1. La6SnS5 (space group C2/m): r2SCAN+rVV10 (remark: metallic, and in good metals electrons carry most of the heat) Pugh ratio (K/G) 1.84, P-wave velocity V_P 4.82 km/s, transverse speed of sound 2.71 km/s, mean acoustic wave velocity 3.01 km/s, Debye temperature (Θ_D) 299 K, minimum lattice thermal conductivity 0.63 W/m·K
2. orthorhombic PdAu5In2 (space group Pbam): DFT-r2SCAN (remark: metallic, and in good metals electrons carry most of the heat) Pugh ratio (K/G) 7.67, P-wave velocity V_P 3.22 km/s, transverse speed of sound 1.07 km/s, mean acoustic wave velocity 1.22 km/s, Debye temperature (Θ_D) 139 K, minimum lattice thermal conductivity 0.44 W/m·K
3. hexagonal Y3Zr3CuTe2 (space group P-62m): DFT-r2SCAN (remark: metallic, and in good metals electrons carry most of the heat) Pugh ratio (K/G) 1.56, P-wave velocity V_P 4.76 km/s, transverse speed of sound 2.80 km/s, mean acoustic wave velocity 3.10 km/s, Debye temperature (Θ_D) 318 K, minimum lattice thermal conductivity 0.68 W/m·K
4. Cu2Mg7O9 (space group P-1): DFT-r2SCAN Pugh ratio (K/G) 1.48, P-wave velocity V_P 8.44 km/s, transverse speed of sound 5.03 km/s, mean acoustic wave velocity 5.57 km/s, Debye temperature (Θ_D) 786 K, minimum lattice thermal conductivity 2.3 W/m·K
5. monoclinic Sc8Cu2Au (space group C2/m): DFT-r2SCAN (remark: metallic, and in good metals electrons carry most of the heat) Pugh ratio (K/G) 2.09, P-wave velocity V_P 4.80 km/s, transverse speed of sound 2.60 km/s, mean acoustic wave velocity 2.90 km/s, Debye temperature (Θ_D) 312 K, minimum lattice thermal conductivity 0.73 W/m·K
6. Sc2IrO6 (space group P42/mnm): DFT-r2SCAN Pugh ratio (K/G) 2.52, P-wave velocity V_P 7.06 km/s, transverse speed of sound 3.60 km/s, mean acoustic wave velocity 4.03 km/s, Debye temperature (Θ_D) 529 K, minimum lattice thermal conductivity 1.5 W/m·K
7. monoclinic Ca2MnIrO6 (space group P2_1/c): r2SCAN+U Pugh ratio (K/G) 2.35, P-wave velocity V_P 5.88 km/s, transverse speed of sound 3.07 km/s, mean acoustic wave velocity 3.43 km/s, Debye temperature (Θ_D) 455 K, minimum lattice thermal conductivity 1.3 W/m·K
8. monoclinic Ca2La3Pd2 (space group C2/m): DFT-r2SCAN (remark: metallic, and in good metals electrons carry most of the heat) Pugh ratio (K/G) 2.01, P-wave velocity V_P 3.21 km/s, transverse speed of sound 1.75 km/s, mean acoustic wave velocity 1.96 km/s, Debye temperature (Θ_D) 184 K, minimum lattice thermal conductivity 0.37 W/m·K
9. monoclinic Sr8SbP4 (space group C2/m): r2SCAN+rVV10 (remark: metallic, and in good metals electrons carry most of the heat) Pugh ratio (K/G) 2.09, P-wave velocity V_P 3.51 km/s, transverse speed of sound 1.89 km/s, mean acoustic wave velocity 2.11 km/s, Debye temperature (Θ_D) 183 K, minimum lattice thermal conductivity 0.34 W/m·K
10. RhSi (space group P21/c): DFT-r2SCAN Pugh ratio (K/G) 1.94, P-wave velocity V_P 6.28 km/s, transverse speed of sound 3.47 km/s, mean acoustic wave velocity 3.87 km/s, Debye temperature (Θ_D) 487 K, minimum lattice thermal conductivity 1.3 W/m·K
11. beta-TiCu4: DFT-r2SCAN (remark: metallic, and in good metals electrons carry most of the heat) Pugh ratio (K/G) 2.80, P-wave velocity V_P 5.39 km/s, transverse speed of sound 2.65 km/s, mean acoustic wave velocity 2.98 km/s, Debye temperature (Θ_D) 384 K, minimum lattice thermal conductivity 1.1 W/m·K
12. tetragonal Sc3MnRu2 (space group P4/mmm): DFT-r2SCAN (remark: metallic, and in good metals electrons carry most of the heat) Pugh ratio (K/G) 1.93, P-wave velocity V_P 5.46 km/s, transverse speed of sound 3.02 km/s, mean acoustic wave velocity 3.37 km/s, Debye temperature (Θ_D) 387 K, minimum lattice thermal conductivity 0.95 W/m·K